DFT results

According to r2SCAN, a random alloy of Sr0.5Ba0.5Gd2O4 (Pnma) has a formation energy of -3.5 eV/atom. At the r2SCAN+rVV10 level, Sn2InSbTe5 (Cmc21, No. 36) shows a formation energy of -0.2 eV/atom. At the r2SCAN+rVV10 level, Mg2Na14Te9 (P-3, No. 147) shows a formation energy of -1.1 eV/atom. According to r2SCAN+U, spinel Fe2MnO4 has a formation energy of -1.8 eV/atom. Experiment gives Fe2MnO4 (Fd-3m) a formation enthalpy of -1229 kJ/mol (298 K). At the r2SCAN level, a random alloy of SrCuTe0.5S0.5F (P4/nmm) (remark: The cell didn't keep the structure that is given, since its atoms moved up to 1.4 Å from their sites, so its values are those of a distorted form) shows a formation energy of -2.2 eV/atom. At the r2SCAN level, Sc6SeS5 (C2/m) shows a formation energy of -2.1 eV/atom. According to r2SCAN+rVV10, beta-HgS has a formation energy of -0.2 eV/atom. When it is measured, the formation enthalpy is -53.6 kJ/mol (metacinnabar, 298.15 K). At the r2SCAN+U level, Al4CoB2O10 (P21/c, No. 14) shows a formation energy of -3.0 eV/atom. According to r2SCAN, tetragonal SnSrO3 (I4/mcm, No. 140) has a formation energy of -2.5 eV/atom. At the r2SCAN level, a substitutionally disordered alloy of TixHf1−xCuSn (x = 0.25) (P63mc, No. 186) shows a formation energy of -0.3 eV/atom. At the r2SCAN level, a substitutionally disordered alloy of HfxV1−xO2 (x = 0.938) (P21/c, No. 14) shows a formation energy of -3.7 eV/atom. At the r2SCAN level, alpha-NbO2 shows a formation energy of -2.8 eV/atom. As measured, NbO2 (I41/a) has a formation enthalpy of -812 kJ/mol (298 K). According to r2SCAN+rVV10, ordered Sn0.25Ge0.75Te (Pmmm, No. 47) has a formation energy of -0.1 eV/atom. According to r2SCAN, a random alloy of Zn0.5Cu0.5WO4 (P2/c) (remark: The cell didn't keep the structure that is given, since it was strained by 4%, so its values are those of a distorted form) has a formation energy of -2.0 eV/atom. At the r2SCAN level, Lu2Ge2O7 (P41212) shows a formation energy of -2.8 eV/atom. According to r2SCAN, a substitutionally disordered alloy of NbxTi1−xC (x = 0.733) (Fm-3m, No. 225) has a formation energy of -0.8 eV/atom.